Calculated properties

| Compound | Symmetry | Theory | Elastic constant C44 [GPa] | Poisson's ratio (Hill average) | Longitudinal speed of sound in a polycrystal [km/s] | Transverse speed of sound in a polycrystal [km/s] | Elastic Debye temperature [K] |
|---|---|---|---|---|---|---|---|
| CaRuFeGe2 | I-4m2 | PET-OMat-S (machine-learned potential) | 51.86 | 0.314 | 4.784 | 2.494 | 318.8 |